First-principles data

Formula & Symmetry & Case & Functional & Remark & Result \\
\hline
Sr$_{2}$TiSnO$_{6}$ & Fm-3m & (001)-plane biaxial strain: +1% & PBEsol & doubtful & direction-averaged hole mass m$_{h}$ (harmonic mean) 1.102 m_0 \\
Ba$_{2}$SrTi$_{3}$O$_{9}$ & Cmmm & - & r2SCAN & doubtful & direction-averaged hole mass m$_{h}$ (harmonic mean) 1.181 m_0 \\
Mg$_{6}$WSeO$_{12}$ & R-3 & - & PBEsol & doubtful & direction-averaged hole mass m$_{h}$ (harmonic mean) 5.283 m_0 \\
HfZrTiSiO$_{8}$ & P2 & (100)-plane biaxial strain: -2% & PBEsol & doubtful & direction-averaged hole mass m$_{h}$ (harmonic mean) 2.551 m_0 \\
MoSeTe & P-6m2 & - & r2SCAN & doubtful & direction-averaged hole mass m$_{h}$ (harmonic mean) 0.920 m_0 \\
Li$_{2}$CdSiO$_{4}$ & C2/m & ε$_{biax}$ = +2.4% in the (001) plane, all other strains zero & PBE & - & direction-averaged hole mass m$_{h}$ (harmonic mean) 1.346 m_0; E(ε) − E(0) 7.910 meV atom⁻¹; average in-plane stress (tensile positive) 4.874 GPa \\
TeMoO$_{6}$ & P4mm & - & r2SCAN & doubtful & direction-averaged hole mass m$_{h}$ (harmonic mean) 1.440 m_0 \\
rocksalt MgS & Fm-3m & ε$_{biax}$ = +2% in the (001) plane, all other strains zero & GLLB-SC & - & direction-averaged hole mass m$_{h}$ (harmonic mean) 0.584 m_0 \\
ordered In$_{0.625}$Al$_{0.375}$N & C2/m & ε$_{biax}$ = +1% in the (010) plane, all other strains zero & PBEsol & - & direction-averaged hole mass m$_{h}$ (harmonic mean) 0.684 m_0; E(ε) − E(0) 3.173 meV atom⁻¹; average in-plane stress (tensile positive) 4.764 GPa \\
chalcopyrite-type LiPN$_{2}$ & - & (001)-plane biaxial strain: -0.5% & optB88-vdW & - & direction-averaged hole mass m$_{h}$ (harmonic mean) 1.308 m_0; E(ε) − E(0) 0.269 meV atom⁻¹; average in-plane stress (tensile positive) -0.800 GPa \\
NaLiNb$_{2}$O$_{6}$ & R3 & -2.4% strain along [0001], no Poisson relaxation & r2SCAN & - & direction-averaged hole mass m$_{h}$ (harmonic mean) 2.699 m_0 \\
BaSrZrTiO$_{6}$ & I-4 & - & PBEsol & doubtful & direction-averaged hole mass m$_{h}$ (harmonic mean) 1.399 m_0 \\
tetragonal Ruddlesden-Popper Sr$_{3}$Hf$_{2}$O$_{7}$ & - & - & PBE & - & direction-averaged hole mass m$_{h}$ (harmonic mean) 1.450 m_0 \\
ZnIn2SiO6 & I4/m & - & r2SCAN & doubtful & direction-averaged hole mass m$_{h}$ (harmonic mean) 1.340 m_0 \\
ZrSiC$_{2}$ & P3m1 & (0001)-plane biaxial strain: -1.6% & PBEsol & - & direction-averaged hole mass m$_{h}$ (harmonic mean) 0.958 m_0; E(ε) − E(0) 7.245 meV atom⁻¹; average in-plane stress (tensile positive) -5.696 GPa \\
Cs$_{3}$YBr$_{6}$ & Fm-3m & - & r2SCAN & doubtful & direction-averaged hole mass m$_{h}$ (harmonic mean) 2.676 m_0 \\
ordered Ge$_{0.5}$Si$_{0.5}$O$_{2}$ & P6$_{3}$mc & - & LDA+U & doubtful & direction-averaged hole mass m$_{h}$ (harmonic mean) 1.711 m_0 \\
Ag6Cr2O8BrCl & P4mm & - & revTPSS & doubtful & direction-averaged hole mass m$_{h}$ (harmonic mean) 1.001 m_0 \\
AuSO$_{3}$ & P2$_{1}$/m & - & PBEsol+U+D3 & doubtful & direction-averaged hole mass m$_{h}$ (harmonic mean) 1.821 m_0 \\
CaMgAsI & Pmm2 & - & PBEsol & doubtful & direction-averaged hole mass m$_{h}$ (harmonic mean) 1.900 m_0 \\
ordered W$_{0.5}$Mo$_{0.5}$O$_{3}$ & - & freestanding sheet & PBE & - & direction-averaged hole mass m$_{h}$ (harmonic mean) 1.240 m_0 \\
Na$_{2}$CdSnTe$_{4}$ & I-42m & - & vdW-DF-cx & doubtful: the gap is so narrow that the bands may be inverted & direction-averaged hole mass m$_{h}$ (harmonic mean) 0.479 m_0 \\
rhombohedral perovskite HgTiO$_{3}$ & R-3c & -2% strain applied along the [1-100] axis & PBE & - & direction-averaged hole mass m$_{h}$ (harmonic mean) 3.635 m_0 \\
Y$_{2}$Sc$_{2}$InN$_{5}$ & R3m & - & LAK & - & direction-averaged hole mass m$_{h}$ (harmonic mean) 0.461 m_0 \\